Computed values

| Crystal | Theory | Active dopant at the surface [10¹⁹ cm⁻³] |
|---|---|---|
| 60-nm-thick germanium with 8×10¹⁹ arsenic atoms/cm³ on a wafer with 1×10¹⁷ gallium atoms/cm³ following an anneal of 0.028 s at 800 °C | r2SCAN solubilities by mass action, with pair-diffusion equations | 3.18 |
| 28.5-nm-thick silicon with 3.1×10¹⁹ phosphorus atoms/cm³ on a wafer with 2×10¹⁷ boron atoms/cm³ following an anneal of 0.028 s at 1250 °C | r2SCAN solubility by mass action in a pair-diffusion simulation | 3.06 |
| 60-nm-thick germanium film containing 4×10²⁰ gallium atoms/cm³ on a wafer with 1×10¹⁷ phosphorus atoms/cm³ after heat treatment at 850 °C for 0.003 seconds | VASP (PBE) | 37.8 |